BaNiCu2 (space group R3m) by LDA => density of states within about 0.2 eV of the Fermi level 0.571 states/eV per atom, mean Fermi velocity 4.805 10⁵ m/s
CdPbSe₂ (space group P4/mmm) by LDA => calculated band gap 0.00 eV